{"formula": "BiPF10", "sg": "P-1", "case": "+1% biaxial strain in the (010) plane", "xc": "HSE06@PBE", "computed smallest direct gap [eV]": 3.926}
{"formula": "Zr3Si3N8", "sg": "R3", "xc": "HSE06", "computed smallest direct gap [eV]": 3.701}